First-principles data

1T-MoS$_{2}$ by r2SCAN+rVV10 → reflection dip wavelength λ$_{dip}$ 440 nm, reflectance at the dip 26 %
Rh$_{2}$AuBi$_{2}$ in P4/mbm, No. 127 by DFT (r2SCAN) → reflection dip wavelength λ$_{dip}$ 520 nm, reflectance at the dip 50 %
Y$_{3}$Cu$_{8}$In in R3m, No. 160 by DFT (r2SCAN) → reflection dip wavelength λ$_{dip}$ 540 nm, reflectance at the dip 54 %
Zr$_{2}$Ni$_{9}$Sb in P4/mmm, No. 123 by DFT (r2SCAN) → reflection dip wavelength λ$_{dip}$ 520 nm, reflectance at the dip 53 %